MgZn2S3 (#8), neutral missing Zn atom (site 1 of 4), 36-atom host supercell | PBE | total spin moment per cell 1.999 μ_B | maximum local spin moment 0.290 μ_B